DFT results

Compound & Space group & Case & Functional & Remark & Result & lab value \\
\hline
(100) SrAu$_2$Sn$_2$ surface & #129 & d$_{slab}$ = 7.0 Å & r²SCAN & - & E$_{vac}$ − E$_F$ 3.89 eV & - \\
Li$_2$NbO$_3$ & #12 & vanadium-for-niobium substitution, 1 out of 6 & HSE & - & substitution energy E$_{sub}$ -0.81 eV & - \\
B1 AlN & - & selenium-for-aluminum substitution, 1 out of 27 & DD-r2SCANH & - & calculated max. energy gap near E$_F$ 3.308 eV; calculated electronic gap between occupied and empty levels 0.000 eV; total spin moment per cell 1 Bohr magnetons; largest single-site spin moment (m$_{max}$) 0.436 Bohr magnetons & undoped AlN (phase not stated): band gap 6.2 eV (298 K, second group's measurement, ±0.1 eV, optical absorption) \\
MgLa4Cu & P4/mmm & (101) surface, 10.6 Å film & r²SCAN & - & γ$_{surf}$ 0.83 J m-2 & - \\
La$_3$Ni$_3$Au$_3$Sn$_5$Sb & #1 & dopants on nearby sites & r²SCAN & - & electronic DOS in a window of about ±0.4 eV centered on the Fermi energy 0.397 states/eV per atom & - \\
ordered Zr$_{0.5}$Ti$_{0.5}$GeO$_4$ & #3 & neutral oxygen vacancy (next to 1 Ge and 1 Ti), supercell of 24 atoms & DD-r2SCANH & - & calculated max. energy gap near E$_F$ 2.941 eV; calculated electronic gap between occupied and empty levels 2.941 eV & - \\
(101) Co$_2$CuAl$_3$ surface & #123 & d$_{slab}$ = 10.8 Å & HSE & doubtful: the cells may be in different spin or electronic states, so their differences needn't come from the stated change & E$_{vac}$ − E$_F$ 3.87 eV & - \\
(11$\bar{2}$0) Ti$_3$MoC$_3$N surface & #160 & d$_{slab}$ = 6.0 Å & GGA-PBEsol & - & electronic DOS in a window of about ±0.2 eV centered on the Fermi energy 0.524 states/eV per atom & - \\
ordered In$_{0.8}$Ga$_{0.2}$P$_{0.2}$As$_{0.8}$ & #8 & - & LDA & doubtful: it includes the strain energy of another functional's geometry & enthalpy of formation -0.22 eV atom⁻¹ & - \\
NbAuIn & #194 & - & GGA-PBEsol & - & electronic DOS in a window of about ±0.4 eV centered on the Fermi energy 0.898 states/eV per atom & - \\
Hf$_2$ZrSn$_2$Se$_{10}$ & #2 & antimony-for-selenium substitution (next to 1 Hf and 2 Sn), 1 out of 20 & r2SCAN+D3(BJ) & - & calculated electronic gap between occupied and empty levels 0.000 eV & - \\
(001) SrHN surface & #63 & d$_{slab}$ = 10.8 Å & GGA-PBEsol & - & CBM depth below vacuum 1.41 eV & - \\